We ran TASK on r²SCAN geometries on α-phase Ga2O3 (R-3c) where Cl occupies 1.04% of the O sites, dopant density 6.5 × 10²⁰ cm⁻³ (periodic array of neutral dopants, at the undoped r2SCAN lattice, no spin-orbit coupling) (remark: the same calculation in HSE06 missed its lab check) and found that its conductivity effective mass along c (pristine host, rigid-band model, same electron density) is 0.401 m0 and its in-plane (⊥ c) electron optical mass for the rigid-band host at equal carrier concentration is 0.382 m0.